According to r2SCAN, LiPt (P6$_{3}$/mmc, hexagonal) has an enthalpy of formation of -0.64 eV atom⁻¹.
At the BEEF-vdW level, PbUO4 (R-3m) shows an enthalpy of formation of -2.47 eV atom⁻¹.
At the r2SCAN level, quaternary Heusler MnFeCoGe shows an enthalpy of formation of -0.08 eV atom⁻¹.
According to r2SCAN, MgRuSb (F-43m, cubic) has an enthalpy of formation of -0.16 eV atom⁻¹.
At the PBE level, La$_{2}$Ir$_{3}$Al (R-3m, rhombohedral) shows an enthalpy of formation of -0.79 eV atom⁻¹.
At the r2SCAN level, Ag$_{2}$SrO$_{2}$ (I4$_{1}$/amd, tetragonal) shows an enthalpy of formation of -1.28 eV atom⁻¹.
According to r2SCAN+rVV10, Na4CuAuSb2 (C2/m) has an enthalpy of formation of -0.44 eV atom⁻¹.
According to r2SCAN, K2NiF4-type strontium orthostannate (I4/mmm, tetragonal) has an enthalpy of formation of -2.64 eV atom⁻¹.
According to r2SCAN, PtBeSi$_{3}$ (R3m, rhombohedral) has an enthalpy of formation of -0.15 eV atom⁻¹.
At the r2SCAN level, Li$_{2}$BiInS$_{4}$ (C2/c, monoclinic) shows an enthalpy of formation of -0.96 eV atom⁻¹.
At the r2SCAN+rVV10 level, MgTiRhGa (F-43m) shows an enthalpy of formation of -0.56 eV atom⁻¹.
At the r2SCAN level, Rb$_{2}$Ca$_{2}$W$_{3}$O$_{12}$ (P2$_{1}$3, cubic) shows an enthalpy of formation of -2.64 eV atom⁻¹.
At the r2SCAN+D4 level, HgU$_{2}$O$_{7}$ (R3m, rhombohedral) shows an enthalpy of formation of -2.65 eV atom⁻¹.
According to r2SCAN, NaHgF$_{3}$ (P4$_{2}$/mmc, tetragonal) has an enthalpy of formation of -2.00 eV atom⁻¹.
At the r2SCAN level, Mg$_{2}$GaB$_{2}$ (P6$_{3}$/mmc, hexagonal) shows an enthalpy of formation of -0.13 eV atom⁻¹.
According to r2SCAN, Mg$_{2}$Rh$_{5}$SiB$_{2}$ (P4/mbm, tetragonal) has an enthalpy of formation of -0.75 eV atom⁻¹.
According to r2SCAN, Mg$_{2}$PtGa (P6$_{3}$/mmc, hexagonal) has an enthalpy of formation of -0.71 eV atom⁻¹.
At the PBE level, Cu5ZnAl3 (P-62m) shows an enthalpy of formation of -0.15 eV atom⁻¹.
According to r2SCAN, PbTe (R-3m) has an enthalpy of formation of -0.34 eV atom⁻¹. As measured, PbTe (Fm-3m) has a formation enthalpy of -70.7 kJ/mol (298 K).
At the r2SCAN level, alpha-RuP4 (P21/c) shows an enthalpy of formation of -0.51 eV atom⁻¹.
At the r2SCAN+rVV10 level, Mg$_{2}$ScTaO$_{6}$ (R3, rhombohedral) shows an enthalpy of formation of -3.32 eV atom⁻¹.
According to PBEsol, NaLi$_{2}$BiO$_{4}$ (Cmmm, orthorhombic) has an enthalpy of formation of -1.51 eV atom⁻¹.
At the r2SCAN level, CsSbS2 (C2/c) shows an enthalpy of formation of -0.87 eV atom⁻¹.
At the r2SCAN level, CoBeSi (P4/nmm, tetragonal) shows an enthalpy of formation of -0.20 eV atom⁻¹.